compound	case	functional	remark	isotropic ⁶⁷Zn hyperfine coupling a [MHz]	axial ⁶⁷Zn hyperfine coupling b (A∥ = a + 2b) [MHz]
zinc oxide	substitutional Pb impurity at the Zn site (Pb$_{\mathrm{Zn}}$), charge +1, spin 1/2, about C3v symmetry, nucleus: Zn with 4 O at 1.95 to 2.00 Å, 3.32 Å from the atom with the most spin, mean of 3 alike	DD-PBE0 on HSE06 geometries	the isotropic part lacks core polarization	-2.07	0.23